First-principles data

At the GGA-PBE level, the (11-20) surface of Hg2SeTe (P3m1) (6.9 Å film) shows a surface energy of 0.08 J/m².
According to MACE-MPA-0 (machine-learned potential), an alpha-LiIO₃(101̄0) slab (4.7 Å thick film) has a surface energy of 0.11 J/m².
At the GGA-PBEsol level, the (10-10) surface of wurtzite BP (P63mc) (13.8 Å film) shows a surface energy of 1.67 J/m².
At the GGA-PBE level, the (10-11) surface of CoAl4 (R-3m) (9.8 Å film) shows a surface energy of 1.10 J/m².
At the GGA-PBEsol level, an anti-CdI2-type Ta₂C(101̄0) slab (8.0 Å thick film) shows a surface energy of 3.93 J/m².
At the PW91 level, a Ni₂In₃(0001) slab (#164) (10.5 Å thick film) (remark: doubtful: it includes the strain energy of another functional's geometry) shows a surface energy of 0.95 J/m².
At the r2SCAN meta-GGA level, a B1 InN(001) slab (4.7 Å thick film) shows a surface energy of 0.98 J/m².
At the MACE-MPA-0 (machine-learned potential) level, a NiSi₂(112̄0) slab (#164) (7.1 Å thick film) shows a surface energy of 1.18 J/m².
According to GGA-PBE, a NiPt(101̄0) slab (#166) (6.3 Å thick film) has a surface energy of 1.91 J/m².
According to GGA-PBE, the (110) surface of B2 NiAl (Pm-3m) (8.0 Å film) (remark: doubtful: it includes the strain energy of another functional's geometry) has a surface energy of 1.48 J/m².
As measured, the (0001) surface of Zn (P63/mmc) has a surface energy of 0.575 J/m² (hcp, single crystal, (0001) face, cleavage). According to GGA-PBE, the (0001) surface of hcp Zn (P63/mmc) (16.2 Å film) (remark: doubtful: it includes the strain energy of another functional's geometry) has a surface energy of 0.23 J/m².
According to r2SCAN meta-GGA, a RuRh(001) slab (#12) (8.2 Å thick film) has a surface energy of 2.75 J/m².
According to PBE+D3(BJ), a wurtzite MgSe(112̄0) slab (#186) (8.4 Å thick film) (remark: doubtful: it includes the strain energy of another functional's geometry) has a surface energy of 0.59 J/m².
At the DFT-LDA level, a RuIrNiCu(110) slab (#25) (4.4 Å thick film) (remark: doubtful: it includes the strain energy of another functional's geometry) shows a surface energy of 2.84 J/m².
At the GGA-PBEsol level, an In₂GaP₃(112̄0) slab (#156) (4.1 Å thick film) shows a surface energy of 0.57 J/m².
At the RPBE level, an IrCoAl₂(110) slab (#225) (6.2 Å thick film) (remark: doubtful: it includes the strain energy of another functional's geometry) shows a surface energy of 2.01 J/m².
In experiments on CdO (Fm-3m), the mean surface energy is 0.5 J/m² (rough surface enthalpy from heat of dissolution of powder, heat of solution calorimetry). According to PET-OMAD-S (machine-learned potential), the (110) surface of CdO (Fm-3m) (10.0 Å film) has a surface energy of 1.33 J/m².
At the GGA-PBEsol level, a Ga₂Al₃P₂As₃(010) slab (#8) (5.9 Å thick film) shows a surface energy of 0.87 J/m².
According to r2SCAN meta-GGA, a WMo₂Si₆(001) slab (#21) (13.2 Å thick film) has a surface energy of 2.06 J/m².
At the MACE-MPA-0 (machine-learned potential) level, a GeBi₂S₂Te₂(101̄1) slab (#166) (3.5 Å thick film) shows a surface energy of 0.20 J/m².
According to GGA-PBE, a Ta₂AsP(100) slab (#44) (8.4 Å thick film) has a surface energy of 2.40 J/m².
According to GGA-PBE, the (110) surface of Mg2Si (Fm-3m) (6.7 Å film) (remark: doubtful: it includes the strain energy of another functional's geometry) has a surface energy of 0.87 J/m².
Measurements on Pd (fcc, Fm-3m) find a mean surface energy of 2.1 J/m². At the revPBE level, a hcp Pd(101̄0) slab (#194) (14.1 Å thick film) (remark: doubtful: it includes the strain energy of another functional's geometry) shows a surface energy of 1.20 J/m².
According to GGA-PBEsol, a HfTiN(010) slab (#65) (14.9 Å thick film) has a surface energy of 2.86 J/m².
At the PBE+D3 level, an AgPS₃(110) slab (#12) (17.0 Å thick film) (remark: doubtful: it includes the strain energy of another functional's geometry) shows a surface energy of 0.17 J/m².
At the GGA-PBEsol level, a Pb₂STe(112̄0) slab (#156) (6.5 Å thick film) shows a surface energy of 0.46 J/m².
According to GGA-PBEsol, a GaAl₄Sb₅(100) slab (#44) (6.5 Å thick film) has a surface energy of 0.64 J/m².
At the MACE-MPA-0 (machine-learned potential) level, the (11-20) surface of LiInS2 (R3m) (7.5 Å film) shows a surface energy of 0.31 J/m².
At the DFT-LDA level, a CsKO(110) slab (#216) (11.7 Å thick film) shows a surface energy of 0.25 J/m².
According to MACE-MPA-0 (machine-learned potential), the (11-20) surface of SnGeSeTe (R3m) (10.6 Å film) has a surface energy of 0.29 J/m².
At the GGA-PBE level, the (110) surface of Ru2PtNi (P4mm) (5.7 Å film) shows a surface energy of 2.47 J/m².
At the rVV10 level, an orthorhombic RuB₂(100) slab (7.1 Å thick film) (remark: doubtful: it includes the strain energy of another functional's geometry) shows a surface energy of 2.77 J/m².